PBEsol ΔSCF on r2SCAN geometries gives a C atom (bonded to 5 Ti at 2.02 to 2.09 Å and 1 Al at 2.07 Å; bonded to the added Al; 2.1 Å into the electrode from the electrode's outer plane) at Al on Ti's site (in the electrode's outer plane) in a stack of monoclinic HfO2(001) between Ti3AlC(001) electrodes (remark: atoms' shifts narrowly missed their lab check; one small model of the interface; the stack's own moments are left out) a defect-induced shift in the C 1s binding energy of the same atom of 0.05 eV, a C 1s core-level shift in the initial-state approximation, with respect to the same atom in the absence of the defect of 0.06 eV and a final-state (screening) contribution to the C 1s binding energy shift relative to the same atom in the defect-free structure of -0.01 eV.

r2SCAN+rVV10//rev-vdW-DF2 predicts that HCO adsorbed on Ir(111) precovered with 3.9 CO per nm² (1.03 nm² cell) (remark: the same calculation in rev-vdW-DF2 missed its lab check on clean surfaces) has a formation energy relative to CH4(g), H2O(g) and H2(g) of 1.36 eV and an E_ads − E_ads(clean surface), positive if weaker of 0.17 eV.

rev-vdW-DF2 predicts that an ordered monolayer of the carboxylic acid C7H6O2 (R-COOH → RCOO* + H*, R = phenyl, H* on a surface anion) on bare hex-La2O3(0001) (3.74 molecules per nm², 2 per cell) (remark: includes a rearrangement of the surface) has an average number of bonds formed with the substrate of 3 per molecule and a mean d(O_mol–La_surf) of 2.70 Å.

DD-r2SCAN predicts that an interstitial H atom neighboring substitutional vanadium on the Si site in 4H-SiC (on the quasi-cubic site of Si, net spin 0 μB at charge +2 and 1 μB at charge +1) (remark: such values missed their lab check) has a vertical photoluminescence energy for electron capture at charge +2 of 2.27 eV, an optical ionization energy (vertical) for electron detrapping from charge +1 of 3.24 eV, a vertical emission energy for recombination of a valence band hole with the defect in charge state +1 of 0.26 eV and a vertical optical transition energy for hole ionization at q = +2 of 1.23 eV.